## NH₂/H-terminated Si(100)-(2×1) (one of each per dimer, all NH₂ on the same side of the dimer row), band of the symmetric Si-C stretch of CH3 bonded to Si (mixed with the bend of NH bonded to two Si; one mode per cell) at the reacting site after the step N-H* + SiMe3(NMe2) → N-SiMe3* + HNMe2, computational cell 1.2 nm² in area
r²SCAN+rVV10 results
remark: not checked against measurements; this method's intensities are noisy on Si and Ge, and weak ones by twofold or more; the product may have lower forms
infrared intensity (per cell, field normal to the surface): 0.1 km/mol

## m-O₂Zr, O monovacancy next to a Cl atom occupying an O lattice site, lowest-energy structure on the migration pathway
r2SCAN results
remark: a rival form or path lies close; not checked against measurements
relaxation volume (charge +3, Fermi level at the valence band top): 9.1 Å³
relaxation volume (charge +3, Fermi level at the conduction band bottom): 9.4 Å³

## As_2O≡Ga• centre near the interface of Al₂O₃ on cation-terminated In₀.₅Ga₀.₅As(001), 0.5 Å into the In0.5Ga0.5As from interface 1, the upper cation-terminated (001) face of In0.5Ga0.5As against Al2O3, total charge +1, reaction: Ga-H + H in a bond of the channel → bare Ga + H2
r2SCAN results
remark: one path at one site in one model; the bonds that change differ from those named; the products have a lower arrangement; not checked against measurements
reverse barrier: 1.06 eV

## fcc Pb
r²SCAN + Boltzmann transport results
remark: the phonons aren't converged; the lattice has imaginary phonons at 295 K in one or more functionals
phonon-limited resistivity at 295 K: 17.8 μΩ cm
phonon-limited resistivity at 373 K: 22.6 μΩ cm
phonon-limited resistivity at 673 K: 40.7 μΩ cm

## gas-phase elimination of atomic fluorine from CoF₂⁺ yielding CoF⁺
ωB97M-V//ωB97X-D3(BJ) results
remark: not checked against measurements
dissociation energy at 0 K: 2.70 eV

## Mo native oxide, modeled as a-MoO₃ with 4.1 OH/nm², reaction [C2H3O2]* + Ru(tmm)(CO)3 → [C2H3O2]Ru(tmm)(CO)2* + CO (Ru(tmm)(CO)3 = tricarbonyl(trimethylenemethane)ruthenium) at a full inhibitor layer of acetic acid (bound by AcOH + OH* → C2H3O2* + H2O; 4.1 per nm²), less one molecule per cell,, 1.46 nm² periodic slab, gas held at 10 Pa
transition-state theory on HSE06-D3(BJ)//r²SCAN+rVV10 results
remark: not checked against measurements; a structure isn't fully relaxed; an unconfirmed saddle; one patch of a glass that a learned potential made; the reference layer relaxed to a lower form; with estimated vibrations
log10 of the rate constant of the reaction from the adsorbed state in s⁻¹ (250 °C): -4.4

## hydroxylated monoclinic HfO₂(1̄11) surface with terminal and bridging OH densities of 2.3 and 2.3 nm⁻², respectively, reaction O-H* + Si(OEt)4 → O-Si(OEt)3* + EtOH (first ligand exchange), slab model with a 1.31 nm² lateral cell
RPBE//r²SCAN+rVV10 results
remark: not checked against measurements
adsorption energy before reaction (negative if bound): 0.66 eV
reaction energy (from the separated reactants to the separated products): 0.20 eV
reaction energy (from the separated reactants to the separated products, at the best site found): -0.34 eV
reaction energy (from the separated reactants to the adsorbed products, before desorption): 0.24 eV
desorption energy of the gaseous product: -0.04 eV

## amorphous SiO₂ surface with 4.1 OH groups per nm² after Ru(tmm)(CO)₃ reacts with O-H* to form O-Ru(CO)₃(tmm·H)*, reaction Ru(CO)3(tmm·H)* + H2 → RuH(CO)3(tmm·H)* + H* (with that H on an atom that held the fragment), 1.45 nm² of surface per supercell
rev-vdW-DF2//r²SCAN+rVV10 results
remark: not checked against measurements; one patch of a glass that a learned potential made; the slab has a lower form
activation barrier (from the adsorbed state): 1.28 eV
transition-state energy (relative to the separated reactants): 1.19 eV

## elementary step Rh(CH₂CHCH₂)₃* + O* → Rh(CH₂CHCH₂)₂(CH₂CHCH)* + OH* on Rh(111)
RPBE//rev-vdW-DF2 results
remark: this method puts whole depositions too far uphill
reaction energy (each species adsorbed separately): -0.84 eV

## Sc atom dissolved interstitially in amorphous InGaZnO₄, charge state +3, E_F at midgap, averaged over the lowest-energy site of each cell
r²SCAN+rVV10 on r²SCAN geometries results
remark: not checked against measurements; a learned potential made the glass
solution energy (against bulk Sc): -8.13 eV
solution energy (against a free Sc atom): -12.32 eV

## porous OSG (SiCOH) network of composition Si₂₇C₁₈O₄₅H₅₄ with three Si atoms for every two methyl groups, reaction Si-CH3 + H2O → Si-OH + CH4 of one molecule with one Si-CH3 bond, scission of a representative 1.84 Å bond, with 3 O and 1 C around the attacked silicon and 3 H and 1 Si around the leaving carbon, whose other bonds lie 111°, 111° and 111° from it
transition-state theory on r²SCAN+rVV10 results
remark: not checked against measurements; the glass is a bond-switching model; no tunnelling or back reaction
log10 of the prefactor in s⁻¹ (including the zero-point term, 25 °C): 13.8
log10 of the rate constant in s⁻¹ (once the molecule is beside the bond, 400 °C): -4.6
log10 of the rate per bond in s⁻¹ (in equilibrium with the gas at 1 bar, 400 °C): -8.4
log10 of the prefactor in s⁻¹ (including the zero-point term, 400 °C): 12.6
log10 of the rate constant in s⁻¹ (once the molecule is beside the bond, 900 °C): 2.4
log10 of the rate per bond in s⁻¹ (in equilibrium with the gas at 1 bar, 900 °C): -2.5

## amorphous InGaZnO₄ surface with an OH density of 6.9 nm⁻², reaction O-H* + O-SiH2(NEt2)* → (O)2SiH2* + HNEt2 (later ligand exchange; following O-H* + SiH2(NEt2)2 → O-SiH2(NEt2)* + HNEt2; the grafted Si is bonded to one O of the surface), slab model with a 1.16 nm² lateral cell
r²SCAN+rVV10 results
remark: one patch of a glass that a learned potential made
Bader charge of the reacting H atom at the transition state: 0.46 e
Bader charge of the reacting Si atom at the transition state: 3.04 e
Bader charge of the reacting N atom at the transition state: -1.27 e